r2SCAN with spin–orbit coupling predicts that Ra₃S₅Ti (I4/mcm) has a r2SCAN gap with the coupling of 1.90 eV.
r²SCAN predicts that CoNPdSr₂ (P4/mmm) has a field gradient Vzz (Sr) of -10.7 ×10²¹ V/m², a field gradient's asymmetry (Sr) of 0.67, a quadrupole coupling size (Sr) of 78.6 MHz, a highest NQR line (Sr) of 12.6 MHz, a field gradient Vzz (Co) of 0.06 ×10²¹ V/m² and a field gradient's asymmetry (Co) of 0.69.
r²SCAN predicts that Mg₄RhSn₂ (Cmmm) has a width of hyperbolic range of 0.00 eV and a mean interband ε2 from 800 to 2500 nm of 22.
r²SCAN predicts that NbSiTc (P-62m) has a quadrupole coupling size (Tc) of 23.7 MHz and a highest NQR line (Tc) of 3.94 MHz.
r²SCAN predicts that Co₂Ti₃V (P4/mmm) has a log moment slope with log volume of 3.52 and a hydrostatic bulk modulus of 128 GPa.
r²SCAN gives Au₆Pd₅Zr (Cmmm) an absorption of a small sphere in water (400 to 700 nm) of 14 μm²/μm³ and an absorption of a small sphere in water (700 to 1350 nm) of 4.7 μm²/μm³.
r2SCAN+rVV10 gives C₄N₄S₃ (Pbcn) a hole mass (along c) of 2.7 m_e and a hole mass (along a) of 3.6 m_e.
r²SCAN predicts that Ge₂Sc₃Zn₄ (P-62m) has a quadrupole coupling size (Ge) of 42.7 MHz and a highest NQR line (Ge) of 7.12 MHz.
r²SCAN predicts that F₅MgRbTl₂ (Immm) has a field gradient Vzz (Rb) of 4.48 ×10²¹ V/m², a field gradient's asymmetry (Rb) of 0.13, a quadrupole coupling size (Rb) of 14.4 MHz, a highest NQR line (Rb) of 7.24 MHz, a field gradient Vzz (Tl) of 5.63 ×10²¹ V/m² and a field gradient's asymmetry (Tl) of 0.86.
r2SCAN+rVV10 predicts that Ac₂K₂NpS₆ (C2/m) has a hole mass (along b) of 3.0 m_e, a hole mass (at 2° from a) of 5.7 m_e and a hole mass (at 2° from the normal to the ab plane) of 37 m_e.
r²SCAN gives FeIr₆V (P4/mmm) (remark: metallic, and in good metals electrons carry most of the heat) a bulk over shear modulus of 1.68, a longitudinal sound speed of 5.55 km/s, a transverse sound speed of 3.20 km/s, a mean sound speed of 3.55 km/s, a Debye temperature of 441 K and a minimum lattice thermal conductivity of 1.2 W/(m K).
r²SCAN gives Ga₃RhRu₂ (Cmmm) an interband ε2 (3 eV) of 11 and an interband ε2 (5 eV) of 5.8.